formula & space group & system & theory & remark & result \\
\hline
Sc5Se6S2 & P21 & - & r2SCAN meta-GGA & - & formation energy from the elements -1.86 eV atom⁻¹ \\
NiP & P63/mmc & (20-21) slab, spin polarization neglected & r2SCAN meta-GGA & - & surface energy 1.04 J/m^2 \\
CuNiVO4 & Cmcm & - & r2SCAN+rVV10 & - & theoretical density 5.36 g/cm³; decomposition energy (negative if stable) 23 meV/atom; cohesive energy E_c 5.39 eV atom⁻¹ \\
BaSrSiO4 & P212121 & (1 0 0) slab & r2SCAN meta-GGA & - & surface energy 0.92 J/m^2 \\
Pa3ZrN4 & Cmmm & - & r2SCAN meta-GGA & - & magnetic moment per atom 0.00 Bohr magnetons per atom \\
BaPbAl4O8 & Pmn21 & - & G₀W₀@r2SCAN (with r2SCAN's spin-orbit coupling added) & - & theoretical lowest direct G₀W₀ quasiparticle gap including SOC 6.39 eV; theoretical difference between the direct and fundamental band gaps (G0W0+SOC) 0.10 eV \\
MgHfN2 & P3m1 & - & r2SCAN meta-GGA & - & formation energy from the elements -1.57 eV atom⁻¹ \\
Cu2S3 & P3m1 & (10-13) slab & r2SCAN meta-GGA & - & surface energy 0.34 J/m^2 \\
ScCoSi & P-62m & - & r2SCAN meta-GGA & the magnetic order is undecided & magnetic moment per atom 0.11 Bohr magnetons per atom \\
Mg2InAsTe2 & Cmc21 & - & HSE06 hybrid DFT & - & theoretical band gap 2.32 eV \\
ordered Ba0.25Sr2.75Fe2O6 & C2/m & - & r2SCAN meta-GGA & - & largest atomic magnetic moment 3.57 μB; J_s 0.00 T; energy change from FM to the most stable non-FM ordering -257 meV per magnetic atom \\
Mg2Mn3O8 & R-3m & - & r2SCAN+U & the magnetic order is undecided & largest atomic magnetic moment 2.59 μB; J_s 0.76 T; energy change from FM to the most stable non-FM ordering 0.0 meV per magnetic atom \\
Mg3In4N6 & P-3m1 & - & r2SCAN meta-GGA & - & bulk elastic modulus 128 GPa \\
RhVO4 & Cmcm & - & r2SCAN meta-GGA & - & magnetic moment per atom 0.00 Bohr magnetons per atom \\
AlO(OH) & I4/m & - & r2SCAN meta-GGA & - & magnetic moment per atom 0.00 Bohr magnetons per atom \\
FeHf(BO3)2 & P-1 & - & r2SCAN+U & - & theoretical density 5.81 g/cm³; decomposition energy (negative if stable) 5 meV/atom \\
Pb3Mn2V3O12F & P63/m & - & HSE06 hybrid DFT & - & theoretical minimum direct energy gap 4.12 eV \\
PtTe & R-3m & (0001) slab & r2SCAN+D4 & - & surface energy 0.29 J/m^2 \\
CuGaGeS4 & I-4 & - & HSE06 hybrid DFT & - & formation energy from the elements -0.56 eV atom⁻¹ \\
Nb7Ru6B8 & Pm & - & r2SCAN meta-GGA & - & formation energy from the elements -0.58 eV atom⁻¹ \\
RhCu12Ga3 & Pmm2 & - & r2SCAN meta-GGA & - & magnetic moment per atom 0.00 Bohr magnetons per atom \\
U4V2O13(SeO4)4 & P-1 & - & r2SCAN+D4 & - & shear modulus 19 GPa; elastic modulus (E) 45 GPa \\
SrMgSn2O6 & R-3 & - & HSE06 hybrid DFT & - & theoretical minimum direct energy gap 4.50 eV \\
N2S4O2 & P-1 & interstitial H & the study of a defect in DD-RSH-CAM (in r2SCAN+rVV10's lattice) & - & acceptor charge transition level (CTL) of the defect above E_V in DD-RSH-CAM 3.60 eV; min(E_T − E_V, E_C − E_T) for the deepest defect level in DD-RSH-CAM 2.14 eV; DD-RSH-CAM donor level of H_i below the conduction band minimum 2.18 eV; DD-RSH-CAM formation energy of H_i⁺ at the VBM referenced to H2 gas -1.16 eV \\